PBEsol run on Nb4MnC2S4 [P2/m], +2% uniaxial strain along [100] finished: average volume per atom = 14.0 A^3/atom
PBEsol run on ScGaN2 [#33] finished: average volume per atom = 12.6 A^3/atom
WC run on NbS2, sheet finished: lowest zone-center optical phonon frequency (negative if imaginary) = 213.1 cm-1
LDA run on PbSiS4 [#115] finished: Hill-averaged shear modulus GH = 15.83 GPa, E_VRH = 41.51 GPa, C11 = 121.3 GPa, C12 = 7.96 GPa, C13 = 22.36 GPa
PBE run on Sr2GaTaO6 [I4/m] finished: computed min. direct gap = 4.151 eV
LDA run on Zn4S3Se [Pm], +1.5% uniaxial strain along [001] finished: computed E_gap = 1.52 eV
PBE run on GaTaC2 [#186] finished: CBM effective mass = 0.57 m_0
rev-vdW-DF2 run on boron phosphide (BP) [#42] finished: density ρ = 2.118 g/cc, average nearest-neighbor distance ⟨dNN⟩ = 1.852 angstrom, unit-cell edge length a = 3.214 angstrom, cell parameter along the b axis = 7.346 angstrom, lattice parameter c = 5.552 angstrom, average distance from the P site to its 3 nearest neighbors = 1.853 angstrom [measured: BP (F-43m): density 2.89 g/cm³]